DFT results

Q: What does PBE0-D3(BJ) give for the gas-phase reaction TiH2 → TiH + H?
A: The interatomic distance from titanium to the hydrogen atom of the leaving ligand in the reactant is 1.757 Å, the total bond order to the leaving ligand (Wiberg-Mayer analysis) is 0.81, the reciprocal of the compliance constant of the bond that breaks is 146 N/m, the net Bader charge on the leaving group in the reactant is -0.59 e and the vertical bond dissociation energy, electronic energy only is 259 kJ/mol.